First-principles data

## BaLa8CoSi6O26 (P1, triclinic)
r2SCAN+U results
EFG V_zz (Ba): -9.81 ×10²¹ V/m²
EFG asymmetry (Ba): 0.02
magnitude of the Ba quadrupole coupling constant: 56.0 MHz
highest NQR transition frequency for Ba: 28.0 MHz
EFG V_zz (Co): -6.35 ×10²¹ V/m²
EFG asymmetry (Co): 0.57

## intermetallic Ta3Mn2Ru (P4/mmm, tetragonal)
r²SCAN results
plasma frequency ω_p: 3.97 eV
root-mean-square Fermi velocity: 5.06 ×10⁵ m/s
ρ_0λ product: 16.9 ×10⁻¹⁶ Ω m²
ω_p,min: 3.19 eV
largest intraband plasma frequency: 4.31 eV
ρλ product along the best axis: 14.7 ×10⁻¹⁶ Ω m²

## rubidium osmium oxide Rb4OsO4 (C2/m, monoclinic)
HSE06 results
largest sphere-integrated Os moment magnitude: 0.85 μ_B
largest sphere-integrated O moment magnitude: 0.14 μ_B

## lithium indium rhodium oxide Li4In3RhO8 (R-3m, rhombohedral)
r²SCAN results
computed band-gap energy: 2.18 eV

## Y3Ru4Ga4 (Immm)
r²SCAN results
computed band-gap energy: 0.00 eV

## zirconium titanium germanide ZrTi2Ge (Cmcm, orthorhombic)
r²SCAN results
elastic constant C11: 185 GPa
elastic constant C12: 69.8 GPa
elastic constant C13: 117 GPa
elastic constant C22: 257 GPa
elastic constant C23: 70.8 GPa
elastic constant C33: 181 GPa

## intermetallic Sc2MgIr2 (Immm, orthorhombic)
r²SCAN results
interband ε_2 at 3 eV: 16
interband ε_2 at 5 eV: 8.3

## copper manganese oxide Cu2MnO5 (P-1, triclinic)
r2SCAN+U results
heat of formation: -0.96 eV/atom

## intermetallic BaMg2Pb2 (P4/nmm, tetragonal)
r²SCAN results
remark: metallic, and in good metals electrons carry most of the heat
electron thermal conductivity k_e at 300 K (WF law): 32 W m-1 K-1
Pugh's ratio B/G: 1.82
longitudinal wave speed c_L: 3.11 km/s
shear sound velocity: 1.75 km/s
Debye velocity: 1.95 km/s
Debye temperature θ_D: 186 K
minimum phonon thermal conductivity: 0.38 W m-1 K-1

## BaSn(PO4)2 (P-3, trigonal)
r²SCAN results
elastic constant C11: 117 GPa
elastic constant C12: 12.7 GPa
elastic constant C13: 34.5 GPa
elastic constant C33: 85.5 GPa
elastic constant C44: 40.3 GPa
elastic constant C14: 4.9 GPa

## intermetallic Y3PtZn2 (P-3m1, trigonal)
r²SCAN results
elastic constant C11: 139 GPa
elastic constant C12: 60.6 GPa
elastic constant C13: 50.7 GPa
elastic constant C33: 141 GPa
elastic constant C44: 36.4 GPa
elastic constant C14: 5.9 GPa

## copper platinum oxide Cu3PtO6 (P1, triclinic)
r2SCAN+U results
heat of formation: -0.60 eV/atom

## Cu2Mn3Cr(PO4)6 (P1, triclinic)
HSE06 results
computed band-gap energy: 2.11 eV

## yttrium indium germanide YInGe (Cmcm, orthorhombic)
r²SCAN results
interband ε_2 at 0.5 eV: 41
interband ε_2 at 0.75 eV: 40
interband ε_2 at 1 eV: 32
interband ε_2 at 1.25 eV: 30
interband ε_2 at 1.5 eV: 33
interband ε_2 at 2 eV: 27

## CdC2O4·3H2O (P-1, triclinic)
r2SCAN+rVV10 results
m*_e (∥ layers): 6.1 m₀
n-type DOS effective mass: 11 m₀
300 K effective density of conduction-band states N_C: 9.2e+20 cm^-3
energy difference between the first and second conduction bands: 0.07 eV
m_h*: 6.0 m₀
in-plane m_h*: 4.7 m₀

## intermetallic K10SrSn12 (I-43m, cubic)
r²SCAN results
average partial charge on potassium by Bader partitioning: 0.75 e
average partial charge on strontium by Bader partitioning: 1.31 e
average partial charge on tin by Bader partitioning: -0.74 e